Calculated properties

Task: estimate the PET-MAD-S 1.6 (machine-learned potential) result for ordered HgSe0.75Te0.25 (space group P3m1, #156).
Answer: lowest optical phonon at the zone centre (negative if imaginary) 16.66 cm⁻¹

Q: What does GGA-PBEsol give for Hf5ZrO3 (space group P31m)?
A: The volume is 15.1 Å³ per atom.

Task: estimate the r2SCAN0 result for TiSi4C5 (space group I-4m2).
Answer: theoretical band gap 2.66 eV

Q: What does AM05 give for SrLa2S2F4 (space group I4/mmm, #139) (biaxial ε∥ = -1%, (001) plane)?
A: The volume is 17.5 Å³ per atom.

Task: estimate the PET-MAD-S 1.6 (machine-learned potential) result for RbBiSeTe (space group R3m, #160).
Answer: lowest optical phonon at the zone centre (negative if imaginary) 47.74 cm⁻¹, mean lattice thermal conductivity at 300 K 1.069 W/(m K), lattice thermal conductivity across the c axis at 300 K 1.155 W/(m K), lattice thermal conductivity along the c axis at 300 K 0.897 W/(m K) and mean lattice thermal conductivity at 300 K with a single isotope of each element 1.071 W/(m K)

Q: What does r²SCAN give for IrRh2Al3 (space group P4/mmm, #123)?
A: The density is 9.991 g/cm³, the mean distance to the nearest neighbour is 2.579 Å, the lattice constant a is 2.981 Å, the lattice constant c is 8.956 Å and the mean distance from the Ir site to its 8 nearest neighbours is 2.595 Å.

Q: What does SevenNet-l3i5 (machine-learned potential) give for BaAu3Si (space group I4mm, #107)?
A: The shear modulus (Hill average) is 19.37 GPa, the Young's modulus (Hill average) is 52.81 GPa, the elastic constant C11 is 96.84 GPa, the elastic constant C12 is 32.81 GPa, the elastic constant C13 is 58.11 GPa and the elastic constant C33 is 93.28 GPa.

Q: What does r²SCAN give for wurtzite MgSe (space group P63mc, #186) (+0.75% uniaxial strain parallel to [1-100])?
A: The lowest optical phonon at the zone centre (negative if imaginary) is 60.56 cm⁻¹.

Q: What does GGA-PBEsol give for Sc4As3S (space group Cmmm) (+2% biaxial strain in the (001) plane)?
A: The volume is 19.7 Å³ per atom.

Q: What does r²SCAN give for Mg2CdZnSe4 (space group P3m1)?
A: The lowest optical phonon at the zone centre (negative if imaginary) is 32.00 cm⁻¹, the mean lattice thermal conductivity at 300 K is 6.628 W/(m K), the lattice thermal conductivity across the c axis at 300 K is 7.617 W/(m K), the lattice thermal conductivity along the c axis at 300 K is 4.649 W/(m K) and the mean lattice thermal conductivity at 300 K with a single isotope of each element is 6.904 W/(m K).

Task: estimate the HSE result for TiCr5Se6 (space group P-31m, #162) (remark: doubtful).
Answer: theoretical band gap 0.00 eV

Task: estimate the AK13 result for BeMgSn2As4 (space group I-4, #82).
Answer: hole mass (harmonic mean over directions) 0.265 m_e